Simulation summary

In the lab, the (321) surface of Mo (Im-3m) shows a work function of 4.14 eV ((321) face, relative to emitter average, field emission). When the (321) surface of Mo (Im-3m) is calculated with PBE, the work function is 4.19 eV.
We ran r2SCAN+rVV10 on the (010) surface of Ca3La8N9H2 (C2/m) and found that its work function is 2.34 eV.